* tetragonal thallium monoselenide: r2SCAN E_form -0.38 eV/atom; vs experiment: formation enthalpy = -61.1 kJ/mol (tetragonal, 298 K)
* Sr2CaWO6 in P21/c: r2SCAN+rVV10 cohesive energy per atom 6.27 eV/atom